DFT results

[B2GP-PLYP-D3(BJ)//ωB97X-D3(BJ)] gas-phase dissociative electron attachment e⁻ + Zr(NHMe)(OMe)3 → Zr(OMe)3⁻ + NHMe (remark: not checked against measurements): thermochemical onset at 0 K = 3.60 eV